Cd3ZnMg2Se2Te4 (space group C2) | DFT (r2SCAN) | volume per atom: 31.2 Å^3/atom
Al3Ir (space group P-3m1) | revTPSS | near-Fermi-level density of states (DOS, window half-width ≈ 0.2 eV): 0.410 states/eV per atom